Simulation summary

TiHf2C2N (space group P3m1), neutral Ti vacancy, 24-atom cell, from the pure elements; PBEsol; defect formation enthalpy ΔHf: 6.89 eV
Cu7GaAl4 (space group P-1), neutral copper-on-aluminum antisite defect (next to 4 Al and 8 Cu), relative to the pure elements, supercell of 24 atoms; r2SCAN (remark: doubtful); defect formation enthalpy ΔHf: 0.06 eV
MgVGe (space group P4/nmm), neutral germanium self-interstitial, relative to the pure elements, supercell of 24 atoms; MS-PBEl (remark: doubtful: it includes the strain energy of another functional's geometry); defect formation enthalpy ΔHf: 2.37 eV
Hf3VCN3 (space group Amm2), neutral vanadium-on-hafnium antisite defect (next to 1 C and 5 N), relative to the pure elements, supercell of 32 atoms; r²SCAN+rVV10 (remark: doubtful: it includes the strain energy of another functional's geometry); defect formation enthalpy ΔHf: 1.67 eV
Ga3Al3P4As2 (space group P3m1), neutral aluminum vacancy (site 3 of 3), relative to the pure elements, supercell of 48 atoms; TM (remark: doubtful: it includes the strain energy of another functional's geometry); defect formation enthalpy ΔHf: 3.73 eV
Ba2Au5As3 (space group P-4m2), neutral gold vacancy (site 4 of 4), relative to the pure elements, supercell of 30 atoms; r2SCAN; defect formation enthalpy ΔHf: 0.52 eV
CaAuAl (space group Pnma), neutral calcium-on-gold antisite defect, relative to the pure elements, supercell of 24 atoms; HSE06 (remark: doubtful: it includes the strain energy of another functional's geometry); defect formation enthalpy ΔHf: 3.68 eV
Zr4AlGe7 (space group C2), neutral Al vacancy, 48-atom cell, from the pure elements; r2SCAN; defect formation enthalpy ΔHf: 1.80 eV
In2Ga4P3As3 (space group P1), neutral As-on-In antisite (next to 2 As and 2 P), 24-atom cell, from the pure elements; PBEsol; defect formation enthalpy ΔHf: 1.41 eV
L21 ZrAu2In, neutral oxygen in an interstitial position, relative to the pure elements, supercell of 32 atoms; HSE06 (remark: doubtful: it includes the strain energy of another functional's geometry); defect formation enthalpy ΔHf: -0.68 eV
Tl2VF6 (space group Fm-3m), neutral V vacancy, 36-atom cell, from the pure elements; r²SCAN+rVV10 (remark: doubtful: the reference from which the result counts may be unsound); defect formation enthalpy ΔHf: 9.97 eV
In7AlSb8 (space group P1), neutral Sb vacancy (site 3 of 8), 32-atom cell, from the pure elements; r2SCAN (remark: doubtful); defect formation enthalpy ΔHf: 2.34 eV
RbKZnGe (space group Amm2), neutral germanium vacancy (site 1 of 2), relative to the pure elements, supercell of 32 atoms; PBEsol; defect formation enthalpy ΔHf: 1.84 eV
SnGe2SiO8 (space group P2/m), neutral silicon vacancy, relative to the pure elements, supercell of 48 atoms; r2SCAN; defect formation enthalpy ΔHf: 14.42 eV
In5GaSb6 (space group P1), neutral gallium-on-antimony antisite defect (site 1 of 3), relative to the pure elements, supercell of 36 atoms; r2SCAN (remark: doubtful); defect formation enthalpy ΔHf: 1.38 eV
Pd5Cu4 (space group I4/mmm), neutral palladium vacancy (next to 6 Cu and 6 Pd), Cu-rich case, periodic cell with 27 atoms; r²SCAN+D3(BJ)-ATM; defect formation enthalpy ΔHf: 1.18 eV
Cr2Ta2C3 (space group P-1), neutral chromium self-interstitial, relative to the pure elements, supercell of 35 atoms; r2SCAN; defect formation enthalpy ΔHf: 4.47 eV
SrAg6Sn2 (space group P4/mmm), neutral strontium vacancy, relative to the pure elements, supercell of 36 atoms; BEEF-vdW (remark: doubtful: it includes the strain energy of another functional's geometry); defect formation enthalpy ΔHf: 2.82 eV
La2TiIr4Ge3 (space group P-4m2), neutral iridium vacancy (site 2 of 3), relative to the pure elements, supercell of 30 atoms; PBEsol; defect formation enthalpy ΔHf: 1.76 eV
TaPt6Al (space group P4/mmm), neutral aluminum vacancy, relative to the pure elements, supercell of 32 atoms; rVV10; defect formation enthalpy ΔHf: 2.39 eV
Mo4S2SeTe5 (space group P3m1), neutral molybdenum vacancy (site 1 of 4), relative to the pure elements, supercell of 36 atoms; r²SCAN+rVV10; defect formation enthalpy ΔHf: 3.68 eV
Au2AgZn (space group P4/mmm), neutral nitrogen in an interstitial position, relative to the pure elements, supercell of 32 atoms; AM05 (remark: doubtful: it includes the strain energy of another functional's geometry); defect formation enthalpy ΔHf: 2.37 eV
Mo2Se3Te, neutral tellurium vacancy in a sheet, relative to the pure elements, supercell of 36 atoms; HSE06; defect formation enthalpy ΔHf: 2.16 eV
CaZr3N4 (space group P6_3/mmc), neutral calcium vacancy, relative to the pure elements, supercell of 48 atoms; r2SCAN; defect formation enthalpy ΔHf: 2.38 eV